Calculations on SrPbAs [Cmcm, no. 63] with HSE06 (remark: doubtful: it includes the strain energy of another functional's geometry) yield a formation energy of -0.59 eV per atom.
Calculations on RuAu$_3$ [Pm-3m, no. 221] with PBEsol yield a formation energy of 0.44 eV per atom.